DFT-r2SCAN predicts that tetragonal ordered Sn₀.₈Ge₀.₂O (P4/n) has a cell volume per atom of 17.2 Å³ per atom.

r2SCAN+U predicts that Mg10Mn3O16 (Pmmm) (remark: the magnetic order is undecided) has a magnetization M of 0.10 μ_B/atom.

DFT-HSE06 gives monoclinic La₁₃Cs₁₁N₂Se₁₈S₅ (Pm) a calculated energy gap of 2.16 eV.

DFT-r2SCAN predicts that Si5O9Te (P21) has a cell volume per atom of 16.3 Å³ per atom.